Computed values

[HSE06] zinc-blende SiC, Y on the Si site: minimum Y–C interatomic distance in charge state +1 = 2.21 Å, displacement of Y from the lattice site in charge state +1 = 0.19 Å, minimum Y–C interatomic distance in charge state 0 = 2.20 Å, displacement of Y from the lattice site in charge state 0 = 0.17 Å, minimum Y–C interatomic distance in charge state -1 = 2.20 Å, displacement of Y from the lattice site in charge state -1 = 0.01 Å